Simulation summary

r2SCAN+rVV10 gives BiGaV2S6 (P21/m) an electron effective mass along [010] of 2.5 m0.
r2SCAN+U gives Mg2FeRuO6 (R3) a 11 component of the elastic stiffness tensor in Voigt notation of 316 GPa, a 12 component of the elastic stiffness tensor in Voigt notation of 130 GPa, a 13 component of the elastic stiffness tensor in Voigt notation of 116 GPa, a 33 component of the elastic stiffness tensor in Voigt notation of 279 GPa, a 44 component of the elastic stiffness tensor in Voigt notation of 88.3 GPa and a 14 component of the elastic stiffness tensor in Voigt notation of 9.9 GPa.